Simulation summary

DFT (r2SCAN) gives the (001) thallium nickelate surface (Pnma, no. 62) a surface energy γ of 1.15 J/m².
DFT (r2SCAN) predicts that CrMnFeAl3Si3 (C2/m, no. 12) has a G-modulus of 150 GPa and a Young's modulus of 353 GPa.
py-sc-fermi, on r2SCAN's energies with HSE06's band edges gives Hg3BeS4 (I-42m, no. 121) a Fermi level relative to the VBM at room temperature of 0.34 eV, a log10 of the free hole concentration in cm⁻³ at room temperature of 13.9 and a base-10 logarithm of the number of acceptor atoms in solid solution per cubic centimeter of 19.9.
RPBE predicts that Hf2AlN MAX phase (compare: mixture) has a V0 (RPBE) of 16.15 A^3/atom and an E_form (GGA-RPBE) of -0.951 eV per atom.
r2SCAN, with faces that a learned potential relaxed and DFT didn't predicts that beryllium selenide (Pmmn, no. 59) has a formation energy of a 5 nm nanoparticle from MLIP-relaxed slabs (no DFT relaxation) of -0.806 eV per atom.
DFT (r2SCAN) predicts that Au7Hg (R-3m, no. 166) has a D_calc of 18.11 g/cm^3, an energy above the lowest-energy combination of other phases of 41 meV atom⁻¹, a cohesive energy of the solid of 3.02 eV per atom and an electronic density of states at the Fermi level N(EF) of 0.27 per eV per atom.
hybrid DFT (HSE06) predicts that Ga2AlSe2S2 (R-3m, no. 166) has a calculated minimum direct band gap of 2.55 eV.
DFT (r2SCAN) gives ordered In0.125Al0.875N (Cm, no. 8) a G-modulus of 117 GPa and a Young's modulus of 293 GPa.